Simulation summary

When tetragonal Be2GeSiP4 in I-4 is calculated with HSE, the high-frequency dielectric constant is 8.74, the n is 2.96, the birefringence δ is 0.007, the below-bandgap Fresnel reflectance is 0.244 and the electronic polarizability is 23.5 Å³ per formula unit. When tetragonal BiYOS2 in P4/nmm is calculated with HSE, the high-frequency dielectric constant is 11.4, the n is 3.37, the birefringence δ is 1.232, the below-bandgap Fresnel reflectance is 0.294 and the electronic polarizability is 19.7 Å³ per formula unit. We ran r²SCAN and r²SCAN+rVV10 on tetragonal Bi2Sr5OS in P4/mmm (remark: has imaginary modes) and found that its high-frequency dielectric constant is 6.99, its n is 2.64, its birefringence δ is 0.110, its below-bandgap Fresnel reflectance is 0.204, its electronic polarizability is 44.5 Å³ per formula unit and its largest ω_LO among the polar modes is 358 cm^-1. We ran HSE on CaY2PtO6 in P21/c and found that its high-frequency dielectric constant is 4.38, its n is 2.09, its birefringence δ is 0.058, its below-bandgap Fresnel reflectance is 0.125 and its electronic polarizability is 16.0 Å³ per formula unit. We ran r²SCAN and r²SCAN+rVV10 on orthorhombic Bi2Se2S in Pnma and found that its high-frequency dielectric constant is 14.2, its vibrational part of the static dielectric constant is 54.4, its n is 3.77, its birefringence δ is 0.537, its below-bandgap Fresnel reflectance is 0.337 and its electronic polarizability is 26.3 Å³ per formula unit. We ran r²SCAN on BaHo2PdO5 in P4/mbm and found that its high-frequency dielectric constant is 5.09, its vibrational part of the static dielectric constant is 17.7, its n is 2.26, its birefringence δ is 0.137, its below-bandgap Fresnel reflectance is 0.149 and its electronic polarizability is 16.9 Å³ per formula unit. When alpha-gadolinium(III) sulfide is calculated with r²SCAN and PBEsol, the high-frequency dielectric constant is 9.19, the vibrational part of the static dielectric constant is 12.0, the n is 3.03, the birefringence δ is 0.083, the below-bandgap Fresnel reflectance is 0.254 and the electronic polarizability is 19.4 Å³ per formula unit. We ran HSE on KP4N7 in Pnma and found that its high-frequency dielectric constant is 3.74, its n is 1.93, its birefringence δ is 0.017, its below-bandgap Fresnel reflectance is 0.101 and its electronic polarizability is 16.1 Å³ per formula unit.